We ran r²SCAN on boron interstitial at the coincident-site interface joining the tetragonal polymorph of WSi$_{2}$(110) to the Ti-terminated TiN(111) face (Γ = 1/0.71 atoms/nm², 4:9 interface supercell, twisted by 0.2°, TiN lattice strained 1.2% and 0.4%) (remark: not checked against measurements; an idealized interface, with no sites tried inside the TiN) and found that its most negative segregation energy from an interstitial site in bulk WSi$_{2}$ (negative if segregation is favoured) is -2.59 eV.
We ran r²SCAN with semicore states on an O atom (bonded to 4 In at 2.05 to 2.31 Å) in amorphous In$_{2}$O$_{3}$ (a-In$_{2}$O$_{3}$) (sample 3, generated by quenching, no defect introduced) (remark: such values missed their lab check; a learned potential made the glass) and found that its electric quadrupole coupling constant C_Q of the O-17 nucleus is 2.35 MHz.
When the etch step (*N)2(*NH)Si(SH) + HF(g) + H2O(g) → (*N)2(*NH)SiF + H2O(g) + H2S(g) (HF replacing SH, with H2O as the proton's relay) on (0001) face of beta-Si$_{3}$N$_{4}$ carrying 6.0 NH$_{2}$ and 6.0 NH groups per square nanometer (cell area 1.50 nm²) is calculated with rev-vdW-DF2//r²SCAN+rVV10 (remark: not checked against measurements; a lower adsorbed state, with the proton already passed, may exist), the energy of co-adsorption of both molecules prior to reaction (exothermic negative) is -1.08 eV.
When a freestanding (110) thin film (t = 1.35 nm) of cubic Rh in Fm$\bar{3}$m, No. 225 (d = 10 ML, current parallel to [1$\bar{1}$0], T = 300 K) is calculated with PBEsol on rescaled r²SCAN geometries (remark: not checked against measurements; functionals differ widely on its moments), the ballistic conductance per unit width is 28.8 G₀/nm, the ballistic Landauer conductance per cross-sectional area G/A is 1.67 ×10¹⁵ S/m², the ballistic conductance per area normalized to the bulk value is 0.717 and the σ/σ$_{bulk}$ in the constant relaxation time approximation with τ = τ$_{bulk}$ is 0.540.
We ran RPBE on interstitial H in cubic CoSi in P2$_{1}$3, No. 198 (remark: not checked against measurements) and found that its formation energy relative to the most stable H site in the extreme Co-rich limit, where a native defect has zero formation energy is 0.40 eV, its formation energy relative to the most stable H site in the extreme Si-rich limit, where a native defect has zero formation energy is 0.28 eV and its formation energy above that of the most favorable H site, for chemical potentials at the middle of their allowed range is 0.00 eV.
We ran optB88-vdW//rev-vdW-DF2 on the surface reaction SiCl$_{3}$N(C(CH$_{3}$)(NCH$_{3}$))(CH$_{3}$)(ads) → SiCl$_{2}$N(C(CH$_{3}$)(NCH$_{3}$))(CH$_{3}$)(ads) + Cl(ads) on NiSi(111) (Ni/Si termination) (remark: the same calculation in rev-vdW-DF2 missed its lab check; a lower, chelated state may have been missed) and found that its energy barrier for the surface reaction from the adsorbed initial state is 0.80 eV.
We ran RPBE//r²SCAN+rVV10 on the reaction Ga(CH3)3(g) → Ga(CH3)2* + CH3* (dissociative adsorption; Ga(CH3)2 goes to the Si rest atom and CH3 to the Si adatom) at an adatom and the nearest rest atom (bare Si and bare Si) on clean Si(111)-2×2 with adatoms (1.54 nm² cell) (remark: not checked against measurements) and found that its adsorption energy E$_{ads}$ of the reactant (negative = exothermic) is -0.11 eV and its energy of reaction from isolated reactants to product is -1.63 eV.
When slip by 1/3[1-100] on (0001) in BN in P63mc (in the glide set) is calculated with LDA on r²SCAN geometries (remark: not checked against measurements), the γ$_{us}$ (normal relaxation only) is 3664 mJ/m² and the generalized stacking fault energy (GSFE) at the end of the slip path, relaxed only normal to the fault plane is -227 mJ/m².
We ran ωB97M-V on a saddle from the learned potential OrbMol-v2 on the gas-phase protolysis TiBr4 + HCOOH → Ti(HCOO)Br3 + HBr (remark: not checked against measurements; DFT didn't confirm this saddle) and found that its singlet TS electronic energy with respect to the isolated reactants is 27.5 kJ/mol.
We ran HSE on a complex of Mg on the Ga site and a Ga-site vacancy in hexagonal GaN (charge -1, spin 3/2, about C1 symmetry, nucleus: N with 3 Ga at 1.93 to 1.94 Å, 3.6 Å from the atom with the most spin) and found that its ¹⁴N A-tensor eigenvalue of smallest magnitude is -0.50 MHz, its ¹⁴N principal hyperfine coupling constant (middle by magnitude) is -0.55 MHz, its A(¹⁴N) principal value (largest in magnitude) is 37.0 MHz and its core-polarization correction to the ¹⁴N Fermi-contact hyperfine coupling is -12.8 MHz.
We ran r²SCAN+rVV10 on a vacuum-separated HfO$_{2}$ (111) slab containing 5 cation planes and constructed from the cubic structure (space group Fm-3m) (surface loading of 2 H$_{2}$O for every 44 Å² of each face) (remark: not checked against measurements; the film left that phase as it relaxed, and what it became depends on the search) and found that its mean d(M–O_3c) at the surface is 2.12 Å, its average Bader charge on surface O atoms bonded to 3 cations is -1.32 e, its mean d(M–O_4c) at the surface is 2.25 Å, its average Bader charge on surface O atoms bonded to 4 cations is -1.35 e, its avg. M–OH bond length (surface OH, bound to 1 cation) is 1.99 Å and its average Bader charge on surface OH species coordinated to 1 metal atom is -0.65 e.
We ran optB88-vdW on rev-vdW-DF2 geometries on an ordered monolayer of the thiol C12H10S (R-SH → RS* + ½ H2, R = biphenyl-4-yl) on clean Cu(100) (3.94 molecules/nm², 2 per cell) (remark: not checked against measurements; noisy by about 0.05 eV) and found that its work function Φ of the uncoated substrate is 4.87 eV.
We ran RPBE on an isolated Ru adatom on Ru(0001) (unreacted on the surface) (remark: the same calculation in r2SCAN+rVV10 missed its lab check) and found that its adatom binding energy E$_{b}$, free-atom reference (positive = bound) is 4.78 eV.
We ran LAK on r²SCAN geometries on an O atom (bonded to 1 Ga and 3 Zn at 1.84 to 2.08 Å) in amorphous phase of In-Ga-Zn-O with 1:3:6 cation stoichiometry (sample 1, generated by quenching, no defect introduced) (remark: such values missed their lab check; a learned potential made the glass) and found that its electric quadrupole coupling constant C_Q of the O-17 nucleus is -1.32 MHz.
We ran HSE06 ΔSCF on r²SCAN+rVV10 geometries on an N atom (in C16H42N4Zr; bonded to H, 2 C and Zr; donating an H bond to O) of reacted Zr(NEt2)4 (turned into C16H42N4Zr (with H2 from the slab, on O)) on OH-terminated α-cristobalite SiO$_{2}$(101) bearing 4.9 single Si–OH groups per square nanometer (at a coverage of 0.61/nm²) (remark: its lab check passed, but had no case like this; other products may be lower) and found that its binding energy E$_{b}$ of the nitrogen 1s level with respect to the vacuum level of the surface without adsorbates (calibrated to one measured line) is 405.20 eV.
When the gas-phase reaction RuF → Ru + F is calculated with CCSD(T)//PBE0-D3(BJ) (remark: not checked against measurements; spin-orbit coupling is treated only roughly), the BDE_298 is 394.9 kJ/mol.
When the product complex of the gas-phase abstraction Ni(tmeda)Cl2 + H → Ni(tmeda)Cl + HCl (doublet; tmeda: tetramethylethylenediamine) is calculated with ωB97X-D3(BJ), the entropy with respect to the infinitely separated reactants (298 K, 1 bar) is -83.5 J/(mol K), the additional inter-reactant Cl–H bond distance is 2.09 Å, the Cl–H Mayer BO (additional inter-reactant bond) is 0.14, the total Hirshfeld charge of the reactant 1 fragment is -0.09 e and the net spin population (α − β) on the first reactant moiety is 1.00.
We ran transition-state theory on optB88-vdW//r²SCAN+rVV10 (no better than guessing on published processes) on the initial uptake of methoxo(methyl)bis(methylcyclopentadienyl)hafnium after the inhibitor 3-hexyne (100 Pa; a full layer wherever it stays) on bare W(110) versus amorphous SiO2 with 4.1 OH per nm² (precursor at 10 Pa) (remark: r2SCAN+rVV10 missed its lab check on sticking probabilities; first steps on ideal surfaces, not a film's selectivity; one patch of a glass that a learned potential made; the reference surface relaxed to a lower form; the slab has a lower form; this approach missed its lab check on selectivity; uptake on W(110) is rough) and found that its log10 of the uptake rate ratio of W(110) to SiO$_{2}$ at 150 °C is -19.7, its log10 of the uptake rate ratio of W(110) to SiO$_{2}$ at 250 °C is -17.5 and its log10 of the uptake rate ratio of W(110) to SiO$_{2}$ at 350 °C is -15.9.
When polar orthorhombic (Pca21) Hf$_{0.5}$Zr$_{0.5}$O$_{2}$ with Nb on 6.25% of the cation sites and N on 3.12% of the anion sites (unstressed, disorder represented by a single Hf$_{15}$Zr$_{15}$Nb$_{2}$O$_{62}$N$_{2}$ quasirandom cell) is calculated with r²SCAN+rVV10 (remark: not checked against measurements), the a lattice parameter is 5.251 Å, the b is 5.029 Å and the lattice parameter c is 5.062 Å.
We ran rev-vdW-DF2 on the reaction Mo((CH3)3CN)2(N(CH3)2)2(NH2)* → Mo((CH3)3CN)2(N(CH3)2)2(NH)* + H* on Mo/N-terminated β-Mo2N(001) (remark: this method missed its lab check) and found that its energy barrier for the surface reaction from the adsorbed initial state is 1.24 eV.
When the gas-phase dissociative ionization e⁻ + GeHEt → GeH + C2H5⁺ + 2 e⁻ is calculated with PBE0-D3(BJ)//ωB97X-D3(BJ) (remark: not checked against measurements), the E$_{th}$ (thermochemical, 0 K) is 10.63 eV.
We ran r²SCAN+rVV10 on rescaled r²SCAN geometries on interstitial B in cubic TaC in Fm$\bar{3}$m, No. 225 (minimum-energy position, 3 C and 1 Ta around B, α-B (rhombohedral) as the reservoir) (remark: not checked against measurements) and found that its solution energy E$_{sol}$ excluding zero-point energy is 3.99 eV.
We ran HSE on a-InGaZnO$_{4}$ with interstitial O (peroxide-type site, coordination in charge state 0: O_a (Ga 1.91 Å, In 2.63 Å), O_b (In 2.17 Å, In 2.24 Å), Fermi level: CBM, reference: ½O$_{2}$) (remark: a learned potential made the glass; not checked against measurements, and a related check on crystals missed; one site in one model; includes a lasting rearrangement of the glass) and found that its formation energy in charge state -2 is -1.34 eV.
When an O atom (bonded to 1 Ga and 2 Zn at 1.81 to 1.98 Å) in a-GaZnO (Ga:Zn = 1:2) (sample 1, generated by quenching, no defect introduced) is calculated with HSE06 on r²SCAN geometries (remark: such values missed their lab check; a learned potential made the glass; the sign means little, as η is near 1), the electric quadrupole coupling constant C_Q of the O-17 nucleus is 4.33 MHz.